With G0W0@r²SCAN (with r²SCAN's spin-orbit coupling added), we obtain for ZnHfN2 (Pna21, #33) a calculated direct bandgap E_g,dir (G0W0 with SOC) of 4.29 eV and a calculated offset of the smallest direct gap above the band gap in G0W0 with SOC of 0.58 eV. With G0W0@r²SCAN (with r²SCAN's spin-orbit coupling added), we obtain for ordered SrSe0.5S0.5 (R-3m, #166) a calculated direct bandgap E_g,dir (G0W0 with SOC) of 4.59 eV and a calculated offset of the smallest direct gap above the band gap in G0W0 with SOC of 0.59 eV. Calculations on HgCd2S3 (Cc, #9) with G0W0@r²SCAN (with r²SCAN's spin-orbit coupling added) yield a calculated direct bandgap E_g,dir (G0W0 with SOC) of 1.60 eV and a calculated offset of the smallest direct gap above the band gap in G0W0 with SOC of 0.00 eV. Calculations on Ca4HfN4 (P-1, #2) with G0W0@r²SCAN (with r²SCAN's spin-orbit coupling added) yield a calculated direct bandgap E_g,dir (G0W0 with SOC) of 2.44 eV and a calculated offset of the smallest direct gap above the band gap in G0W0 with SOC of 0.13 eV. With G0W0@r²SCAN (with r²SCAN's spin-orbit coupling added), we obtain for NaGaTe2 (I4/mcm, #140) a calculated direct bandgap E_g,dir (G0W0 with SOC) of 1.47 eV and a calculated offset of the smallest direct gap above the band gap in G0W0 with SOC of 0.30 eV. With G0W0@r²SCAN (with r²SCAN's spin-orbit coupling added), we obtain for CdI2-type ZrSe2 a calculated direct bandgap E_g,dir (G0W0 with SOC) of 1.88 eV and a calculated offset of the smallest direct gap above the band gap in G0W0 with SOC of 0.80 eV. Calculations on ordered Mg0.75Zn0.25Se (P-43m, #215) with G0W0@r²SCAN (with r²SCAN's spin-orbit coupling added) yield a calculated direct bandgap E_g,dir (G0W0 with SOC) of 3.92 eV and a calculated offset of the smallest direct gap above the band gap in G0W0 with SOC of 0.00 eV. Calculations on Hf2(CN2)N2 (P-3m1, #164) with G0W0@r²SCAN (with r²SCAN's spin-orbit coupling added) yield a calculated direct bandgap E_g,dir (G0W0 with SOC) of 4.02 eV and a calculated offset of the smallest direct gap above the band gap in G0W0 with SOC of 0.29 eV. With G0W0@r²SCAN (with r²SCAN's spin-orbit coupling added), we obtain for Hg2CdSeS2 (Cm, #8) a calculated direct bandgap E_g,dir (G0W0 with SOC) of 0.50 eV and a calculated offset of the smallest direct gap above the band gap in G0W0 with SOC of 0.00 eV. With G0W0@r²SCAN (with r²SCAN's spin-orbit coupling added), we obtain for BaCaGa4O8 (Imm2, #44) a calculated direct bandgap E_g,dir (G0W0 with SOC) of 5.77 eV and a calculated offset of the smallest direct gap above the band gap in G0W0 with SOC of 0.00 eV. Calculations on Zn3BeTe4 (I-42m, #121) with G0W0@r²SCAN (with r²SCAN's spin-orbit coupling added) yield a calculated direct bandgap E_g,dir (G0W0 with SOC) of 2.82 eV and a calculated offset of the smallest direct gap above the band gap in G0W0 with SOC of 0.00 eV. With G0W0@r²SCAN (with r²SCAN's spin-orbit coupling added), we obtain for Cs2NaAsBr6 (Fm-3m) a calculated direct bandgap E_g,dir (G0W0 with SOC) of 4.36 eV and a calculated offset of the smallest direct gap above the band gap in G0W0 with SOC of 0.24 eV. With G0W0@r²SCAN (with r²SCAN's spin-orbit coupling added), we obtain for Y3ZrO6 (R-3, #148) a calculated direct bandgap E_g,dir (G0W0 with SOC) of 1.44 eV and a calculated offset of the smallest direct gap above the band gap in G0W0 with SOC of 0.53 eV. With G0W0@r²SCAN (with r²SCAN's spin-orbit coupling added), we obtain for Te5O4F22 (I41/a, #88) a calculated direct bandgap E_g,dir (G0W0 with SOC) of 7.46 eV and a calculated offset of the smallest direct gap above the band gap in G0W0 with SOC of 0.00 eV. With G0W0@r²SCAN (with r²SCAN's spin-orbit coupling added), we obtain for Ag3AuS2 (R-3m) a calculated direct bandgap E_g,dir (G0W0 with SOC) of 3.00 eV and a calculated offset of the smallest direct gap above the band gap in G0W0 with SOC of 0.00 eV. With G0W0@r²SCAN (with r²SCAN's spin-orbit coupling added), we obtain for ZnAl2GeN4 (I-42m) a calculated direct bandgap E_g,dir (G0W0 with SOC) of 4.65 eV and a calculated offset of the smallest direct gap above the band gap in G0W0 with SOC of 0.02 eV. Calculations on Hg2GeTe4 (I-4, #82) with G0W0@r²SCAN (with r²SCAN's spin-orbit coupling added) yield a calculated direct bandgap E_g,dir (G0W0 with SOC) of 0.60 eV and a calculated offset of the smallest direct gap above the band gap in G0W0 with SOC of 0.00 eV. With G0W0@r²SCAN (with r²SCAN's spin-orbit coupling added), we obtain for CdAu2SiSe2S2 (C2, #5) a calculated direct bandgap E_g,dir (G0W0 with SOC) of 3.21 eV and a calculated offset of the smallest direct gap above the band gap in G0W0 with SOC of 0.42 eV. Calculations on MgP2 (P21/c, #14) with G0W0@r²SCAN yield a calculated direct bandgap E_g,dir (G0W0 with SOC) of 1.85 eV and a calculated offset of the smallest direct gap above the band gap in G0W0 with SOC of 0.03 eV. Calculations on CaMgTi2O6 (R3, #146) with G0W0@r²SCAN yield a calculated direct bandgap E_g,dir (G0W0 with SOC) of 5.83 eV and a calculated offset of the smallest direct gap above the band gap in G0W0 with SOC of 0.00 eV. Calculations on Bi4Sb2S9 (C2/c, #15) with G0W0@r²SCAN (with r²SCAN's spin-orbit coupling added) yield a calculated direct bandgap E_g,dir (G0W0 with SOC) of 1.94 eV and a calculated offset of the smallest direct gap above the band gap in G0W0 with SOC of 0.25 eV. With G0W0@r²SCAN (with r²SCAN's spin-orbit coupling added), we obtain for zinc-blende AlAs (F-43m, #216) a calculated direct bandgap E_g,dir (G0W0 with SOC) of 3.16 eV and a calculated offset of the smallest direct gap above the band gap in G0W0 with SOC of 0.81 eV. With G0W0@r²SCAN (with r²SCAN's spin-orbit coupling added), we obtain for MgGa3As3Te (R3m, #160) a calculated direct bandgap E_g,dir (G0W0 with SOC) of 1.18 eV and a calculated offset of the smallest direct gap above the band gap in G0W0 with SOC of 0.03 eV. With G0W0@r²SCAN (with r²SCAN's spin-orbit coupling added), we obtain for β-Rb2CO3 (Pnma, #62) a calculated direct bandgap E_g,dir (G0W0 with SOC) of 6.67 eV and a calculated offset of the smallest direct gap above the band gap in G0W0 with SOC of 0.00 eV.